Crystal & Space group & Case & Functional & Strain perpendicular to the (0001) plane [%] \\
\hline
Co2Ni3Si10 & R-3m & -0.8% biaxial strain in the (0001) plane & PBEsol & 0.527 \\
InScZnO₄ & #160 & +1% (0001) biaxial strain & LDA & -0.899 \\
Ag₃Cu₄Al₃ & #156 & +4.5% (0001) biaxial strain & r2SCAN & -3.859 \\
ordered In₀.₅Ga₀.₅S & #186 & +3% (0001) biaxial strain & r2SCAN+D3(BJ) & -1.706 \\
wurtzite AlSb & P63mc & -3% biaxial strain in the (0001) plane & PBEsol & 1.598 \\
SnMoS₂Se₂ & #187 & +1% (0001) biaxial strain & rev-vdW-DF2 & -0.497 \\
LiGaSSe & #156 & -2% (0001) biaxial strain & PBE+D3(BJ) & 0.889 \\
GdAgGe & #189 & +0.8% (0001) biaxial strain & PBEsol & -0.737 \\
Hf3VS8 & P-3m1 & +1% biaxial strain in the (0001) plane & rVV10 & -0.661 \\
ordered CdS₀.₅Se₀.₅ & #166 & -0.8% (0001) biaxial strain & PBE & 0.716 \\
Ge5Si & P3m1 & -2% biaxial strain in the (0001) plane & PBEsol & 0.828 \\
ordered In₀.₅Ga₀.₅As & #156 & -1% (0001) biaxial strain & PBE & 0.443 \\
ordered Ge₀.₁₂₅Si₀.₈₇₅ & #160 & -1.6% (0001) biaxial strain & PBEsol & 0.737 \\
Pb₃SiS₈ & #166 & +1.6% (0001) biaxial strain & LDA & -0.901 \\
ordered AlAs₀.₂₅Sb₀.₇₅ & #160 & +3% (0001) biaxial strain & PBEsol & -1.611 \\
Mg2ZnO3 & P-3m1 & +2.4% biaxial strain in the (0001) plane & r2SCAN & -1.180 \\